Simulation summary

An O atom (bonded to 2 In and 1 Ga; 4.00 Å from the defect) at an O vacancy (charge +2; the missing O was bonded to 2 In, 1 Ga and 1 Zn; nearest metals Zn at 2.0 Å, In at 2.3 Å, In at 2.4 Å, Ga at 2.5 Å and Ga at 2.7 Å) in amorphous In-Ga-Zn oxide (In:Ga:Zn = 4:2:3) was studied in HSE06 on r²SCAN geometries (remark: such values missed their lab check; a learned potential made the glass), where its quadrupole coupling C_Q of ¹⁷O equals 6.71 MHz.

An O atom (bonded to 1 In, 1 Ga and 1 Zn at 1.85 to 2.08 Å) (the lower in coupling of 2 such) in amorphous In-Ga-Zn oxide (In:Ga:Zn = 3:1:2) (defect-free, quenched sample 6) was studied in HSE06 on r²SCAN geometries (remark: such values missed their lab check; a learned potential made the glass), where its quadrupole coupling C_Q of ¹⁷O equals 4.18 MHz.

An O atom (bonded to 3 In and 1 Ga at 1.93 to 2.29 Å) (the lower in coupling of 2 such) in amorphous In-Ga oxide (In:Ga = 2:1) (defect-free, quenched sample 2) was studied in LAK on r²SCAN geometries (remark: such values missed their lab check; a learned potential made the glass), where its quadrupole coupling C_Q of ¹⁷O equals 1.25 MHz.

Within r²SCAN with semicore states, an O atom (bonded to 1 In and 2 Ga at 1.89 to 2.06 Å) in non-crystalline In–Ga–Zn oxide with [In]:[Ga]:[Zn] = 2:1:1 (melt-quench model no. 5, without defects) (remark: such values missed their lab check; a learned potential made the glass) is found to have a quadrupole coupling C_Q of ¹⁷O of 4.86 MHz.

An O atom (bonded to 3 In and 1 Zn; 2.79 Å from the defect) at an O vacancy holding one H (charge +1; as H on metal; the missing O was bonded to 3 In and 1 Zn; nearest metals In at 2.1 Å, In at 2.2 Å, Zn at 2.4 Å, In at 2.8 Å and In at 3.4 Å) in non-crystalline In–Ga–Zn oxide with [In]:[Ga]:[Zn] = 10:1:1 was studied in LAK on r²SCAN geometries (remark: such values missed their lab check; a learned potential made the glass), where its quadrupole coupling C_Q of ¹⁷O equals 3.90 MHz.

Within r2SCAN, an O atom (bonded to 4 In at 2.15 to 2.28 Å) in non-crystalline In–Ga–Zn oxide with [In]:[Ga]:[Zn] = 5:1:3 (melt-quench model no. 3, without defects) (remark: such values missed their lab check; a learned potential made the glass) is found to have a quadrupole coupling C_Q of ¹⁷O of 0.86 MHz and a field-gradient asymmetry η of 0.77.

An O atom (of a hydroxyl; neighbours In at 2.19 Å (which has 5 O), In at 2.25 Å (6 O), In at 2.42 Å (6 O); H at 0.979 Å; 0.98 Å from the defect) at an O vacancy holding two H (charge +2; as one H on metal and a hydroxyl; the missing O was bonded to 4 In; nearest metals In at 2.1 Å, In at 2.2 Å, In at 2.7 Å, In at 3.1 Å and In at 3.5 Å) in a-In-Zn-O (cation ratio In:Zn = 2:1) was studied in LAK on r²SCAN geometries (remark: such values missed their lab check; a learned potential made the glass), where its quadrupole coupling C_Q of ¹⁷O equals -6.59 MHz and its field-gradient asymmetry η equals 0.56.

An O atom (bonded to 2 In and 1 Ga; 2.83 Å from the defect) at an O vacancy holding one H (charge +1; as H on metal; the missing O was bonded to 3 In and 1 Ga; nearest metals In at 1.9 Å, In at 2.2 Å, In at 2.6 Å, Ga at 2.7 Å and In at 3.8 Å) in non-crystalline In–Ga–Zn oxide with [In]:[Ga]:[Zn] = 3:2:1 was studied in HSE06 on r²SCAN geometries (remark: such values missed their lab check; a learned potential made the glass), where its quadrupole coupling C_Q of ¹⁷O equals 5.59 MHz.

An O atom (bonded to 2 In, 1 Ga and 1 Zn; to 1 In, 1 Ga and 1 Zn without the defect; 3.89 Å from the defect) at interstitial H (charge -1; as a hydroxyl; nearest metals Ga at 2.5 Å, In at 2.7 Å, Ga at 3.2 Å, In at 3.2 Å and Ga at 3.5 Å) in non-crystalline In–Ga–Zn oxide with [In]:[Ga]:[Zn] = 2:2:1 was studied in HSE06 on r²SCAN geometries (remark: such values missed their lab check; a learned potential made the glass; it may ionize in a larger cell; metals trap two of the electrons, and in HSE06 such forms are almost never as stable as charge +1; includes a lasting rearrangement of the glass), where its quadrupole coupling C_Q of ¹⁷O equals 3.53 MHz.

An O atom (bonded to 2 Ga and 1 Zn; 3.09 Å from the defect) at an O vacancy (charge +2; the missing O was bonded to 2 Ga and 1 Zn; nearest metals Zn at 1.6 Å, Ga at 2.3 Å, Ga at 2.3 Å, Ga at 2.6 Å and Ga at 3.2 Å) in amorphous InGaZnO4 was studied in LAK on r²SCAN geometries (remark: such values missed their lab check; a learned potential made the glass; the sign means little, as η is near 1), where its quadrupole coupling C_Q of ¹⁷O equals -3.73 MHz.

Within HSE06 on r²SCAN geometries, an O atom (bonded to 4 Zn; 3.52 Å from the defect) at an O vacancy holding one H (charge -1; as H on metal; the missing O was bonded to 4 Zn; nearest metals Zn at 1.1 Å, Zn at 1.6 Å, Zn at 2.2 Å, Zn at 3.2 Å and Zn at 3.3 Å) in non-crystalline In–Ga–Zn oxide with [In]:[Ga]:[Zn] = 1:1:4 (remark: such values missed their lab check; a learned potential made the glass; metals trap two of the electrons, and in HSE06 such forms are almost never as stable as charge +1; includes a lasting rearrangement of the glass) is found to have a quadrupole coupling C_Q of ¹⁷O of 4.05 MHz.

An O atom (bonded to 3 In and 1 Ga at 1.88 to 2.56 Å) in a-In-Ga-O (cation ratio In:Ga = 1:1) (melt-quench model no. 1, without defects) was studied in LAK on r²SCAN geometries (remark: such values missed their lab check; a learned potential made the glass), where its quadrupole coupling C_Q of ¹⁷O equals 3.76 MHz.

Within r²SCAN with semicore states, an O atom (bonded to 1 In, 1 Ga and 2 Zn at 1.98 to 2.42 Å) in amorphous In-Ga-Zn oxide (In:Ga:Zn = 1:2:1) (defect-free, quenched sample 3) (remark: such values missed their lab check; a learned potential made the glass) is found to have a quadrupole coupling C_Q of ¹⁷O of -2.69 MHz.

Within r2SCAN, an O atom (neighbours Zn at 1.95 Å (which has 4 O), In at 2.18 Å (6 O), In at 2.20 Å (4 O), In at 2.23 Å (5 O); 2.85 Å from the defect) at an O vacancy holding two H (charge 0; as two H on metals; the missing O was bonded to 2 In and 2 Zn; nearest metals Zn at 1.8 Å, In at 2.2 Å, In at 2.4 Å, Zn at 3.0 Å and Ga at 3.4 Å) in amorphous In-Ga-Zn oxide (In:Ga:Zn = 1:1:2) (remark: such values missed their lab check; a learned potential made the glass) is found to have a quadrupole coupling C_Q of ¹⁷O of 1.76 MHz and a field-gradient asymmetry η of 0.42.

Within r2SCAN, an O atom (bonded to 1 In and 2 Ga; 2.56 Å from the defect) at an O vacancy (charge +2; the missing O was bonded to 1 In and 2 Ga; nearest metals Ga at 1.8 Å, Ga at 2.2 Å, In at 2.7 Å, Ga at 3.5 Å and Ga at 3.5 Å) in a-In-Ga-O (cation ratio In:Ga = 1:2) (remark: such values missed their lab check; a learned potential made the glass; includes a lasting rearrangement of the glass) is found to have a quadrupole coupling C_Q of ¹⁷O of 6.13 MHz and a field-gradient asymmetry η of 0.15.

An O atom (bonded to 1 In and 3 Zn; 2.73 Å from the defect) at an O vacancy holding one H (charge -1; as H on metal; the missing O was bonded to 1 Ga and 3 Zn; nearest metals Zn at 1.4 Å, Zn at 1.4 Å, Zn at 1.6 Å, Zn at 3.4 Å and Zn at 3.4 Å) in non-crystalline In–Ga–Zn oxide with [In]:[Ga]:[Zn] = 1:3:6 was studied in LAK on r²SCAN geometries (remark: such values missed their lab check; a learned potential made the glass; metals trap two of the electrons, and in HSE06 such forms are almost never as stable as charge +1), where its quadrupole coupling C_Q of ¹⁷O equals 2.33 MHz.

An O atom (bonded to 1 In and 3 Zn; 2.99 Å from the defect) at interstitial H (charge +1; as a hydroxyl; nearest metals Zn at 2.4 Å, Zn at 2.5 Å, Zn at 2.6 Å, In at 2.7 Å and Zn at 2.8 Å) in a-In-Zn-O (cation ratio In:Zn = 1:3) was studied in HSE06 on r²SCAN geometries (remark: such values missed their lab check; a learned potential made the glass; includes a lasting rearrangement of the glass), where its quadrupole coupling C_Q of ¹⁷O equals -3.34 MHz.

Within HSE06 on r²SCAN geometries, an O atom (bonded to 3 In; to 4 In without the defect; 3.66 Å from the defect) at an O vacancy holding two H (charge +2; as one H on metal and a hydroxyl; the missing O was bonded to 4 In; nearest metals In at 2.1 Å, In at 2.5 Å, In at 2.8 Å, In at 2.9 Å and In at 3.5 Å) in glassy In2O3 (remark: such values missed their lab check; a learned potential made the glass) is found to have a quadrupole coupling C_Q of ¹⁷O of 2.48 MHz.

Within r2SCAN, an O atom (bonded to 3 Ga; 2.55 Å from the defect) at an O vacancy (charge +2; the missing O was bonded to 4 Ga; nearest metals Ga at 1.9 Å, Ga at 2.1 Å, Ga at 2.4 Å, Ga at 2.6 Å and Ga at 3.1 Å) in glassy Ga2O3 (remark: such values missed their lab check; a learned potential made the glass) is found to have a quadrupole coupling C_Q of ¹⁷O of 6.53 MHz and a field-gradient asymmetry η of 0.37.

Within r2SCAN, an O atom (bonded to 1 In and 2 Ga; to 2 In and 2 Ga without the defect; 2.94 Å from the defect) at an O vacancy (charge +2; the missing O was bonded to 2 In and 1 Ga; nearest metals In at 2.5 Å, In at 2.6 Å, Ga at 2.9 Å, Ga at 3.1 Å and In at 3.5 Å) in a-In-Ga-O (cation ratio In:Ga = 3:1) (remark: such values missed their lab check; a learned potential made the glass) is found to have a quadrupole coupling C_Q of ¹⁷O of 5.55 MHz and a field-gradient asymmetry η of 0.85.

Within LAK on r²SCAN geometries, an O atom (bonded to 1 In, 1 Ga and 2 Zn; 2.69 Å from the defect) at interstitial H (charge +1; as a hydroxyl; nearest metals Zn at 2.4 Å, In at 2.5 Å, Ga at 2.5 Å, Ga at 2.5 Å and Zn at 2.6 Å) in non-crystalline In–Ga–Zn oxide with [In]:[Ga]:[Zn] = 2:1:2 (remark: such values missed their lab check; a learned potential made the glass) is found to have a quadrupole coupling C_Q of ¹⁷O of -1.71 MHz.

An O atom (bonded to 3 In and 1 Zn; 3.03 Å from the defect) at an O vacancy holding one H (charge -1; as H on metal; the missing O was bonded to 3 In; nearest metals In at 1.8 Å, In at 2.0 Å, In at 2.5 Å, Zn at 2.6 Å and In at 3.6 Å) in non-crystalline In–Ga–Zn oxide with [In]:[Ga]:[Zn] = 3:1:1 was studied in LAK on r²SCAN geometries (remark: such values missed their lab check; a learned potential made the glass; metals trap two of the electrons, and in HSE06 such forms are almost never as stable as charge +1), where its quadrupole coupling C_Q of ¹⁷O equals 1.98 MHz.

An O atom (neighbours Ga at 1.82 Å (which has 4 O), Ga at 1.89 Å (4 O), Zn at 2.01 Å (5 O); 3.13 Å from the defect) at an O vacancy holding one H (charge +1; as H on metal; the missing O was bonded to 3 Ga; nearest metals Ga at 1.8 Å, Ga at 2.3 Å, Ga at 2.8 Å, Ga at 3.0 Å and Ga at 3.1 Å) in amorphous In-Ga-Zn oxide (In:Ga:Zn = 1:4:1) was studied in LAK on r²SCAN geometries (remark: such values missed their lab check; a learned potential made the glass; the sign means little, as η is near 1), where its quadrupole coupling C_Q of ¹⁷O equals -4.68 MHz and its field-gradient asymmetry η equals 0.98.

Within HSE06 on r²SCAN geometries, an O atom (of a hydroxyl; neighbours Ga at 1.91 Å (which has 4 O), Ga at 1.97 Å (5 O); H at 0.999 Å; 1.0 Å from the defect) at interstitial H (charge +1; as a hydroxyl; nearest metals Ga at 2.3 Å, Ga at 2.4 Å, Ga at 2.5 Å, In at 3.1 Å and In at 3.2 Å) in a-In-Ga-O (cation ratio In:Ga = 1:5) (remark: such values missed their lab check; a learned potential made the glass) is found to have a quadrupole coupling C_Q of ¹⁷O of 5.00 MHz and a field-gradient asymmetry η of 0.76.